formula	space group	case	theory	remark	result
ordered Ga₀.₁₂₅Al₀.₈₇₅N	Cm, #8	Ce incorporated on the Al sublattice (Ce_Al), an ordered alloy, on the 4b site with 4 N neighbours at a mean 1.89 Å	DFT-HSE06	not checked against measurements	luminescence band width at 300 K for capture of an electron by the defect with charge +1 0.62 eV
pristine α-Al₂O₃(0001)	-	reaction AlMe2* → AlMe* + Me* (further dissociation; following AlMe3 → AlMe2* + Me*; the grafted Al is bonded to three O of the surface), 1.37 nm² cell	HSE06-D3(BJ)//r2SCAN+rVV10	not checked against measurements; other bonds change too	reaction energy ΔE -0.43 eV
second intermediate in the aqueous cleavage of the B-O bond of B(OH)F-OSi(OH)3 (a cluster model of borosilicate glass) by HF2⁻ with NH4⁺	-	3 further explicit waters, etchant at 1 mol/L, its parts already together, associative path; at this point: adduct	B3LYP-D4/C-PCM	-	distance between the central B and the leaving O 1.559 Å
cubic Y2O3	Ia-3	interstitial O, net spin 0 μB at charge +2 and 1 μB at charge +1	DFT-HSE06	the host itself traps this carrier about as well	(2+/+) defect level above the top of the valence band 0.50 eV; (2+/+) defect level below the bottom of the conduction band 5.16 eV
baddeleyite-type HfO₂	-	Sc–Sn defect pair (Sc_Hf–Sn_Hf), charge 0, spin 1/2, about C1 symmetry, nucleus: Hf with 7 O at 2.03 to 2.21 Å, 2.14 Å from the atom with the most spin	PBEsol on HSE06 geometries	the isotropic part lacks core polarization	¹⁷⁷Hf Fermi contact hyperfine interaction -13.0 MHz; dipolar ¹⁷⁷Hf hyperfine coupling constant T (A∥ = a_iso + 2T) -0.40 MHz
hydroxyl-terminated beta-Ga₂O₃ (010) surface carrying 5.8 OH/nm² at terminal sites and 5.8 OH/nm² at bridging sites	-	Al atom (in C2H6Al; bonded to 2 C, and to 3 O of the surface) of the adsorbed product of the step O-H* + AlMe3 → O-AlMe2* + CH4, coverage 0.73 per nm²	HSE06 ΔSCF on r2SCAN+rVV10 geometries	not checked against measurements; the product may have lower forms	Al 2p3/2 BE shift from Al bound to 3 C in gas-phase TMA -1.67 eV
the aqueous cleavage of the Si-N bond of Si(OH)3-NHSiH3 (a cluster model of silicon nitride) by water	-	1 further explicit water, in pure water, associative path	ωB97M-V/SMD//B3LYP-D4	this method missed its lab check; the change with temperature is unreliable; ωB97M-V's Si-N barriers are far below those from measured etch rates	Gibbs free energy barrier at 80 °C (largest rise from the reactants or any preceding minimum) 108.3 kJ mol⁻¹; lg(k/s⁻¹) per bond from Eyring theory in pure H2O at 80 °C -3.2; Gibbs free energy barrier at 160 °C (largest rise from the reactants or any preceding minimum) 122.3 kJ mol⁻¹; lg(k/s⁻¹) per bond from Eyring theory in pure H2O at 160 °C -1.8
B-Nb₂O₅	-	Fe incorporated on the Nb sublattice (Fe_Nb), with the pure elements as reservoirs	rev-vdW-DF2 with HSE06 band edges	not checked against measurements	midgap formation energy 6.85 eV; stable charge state q at midgap EF -1 e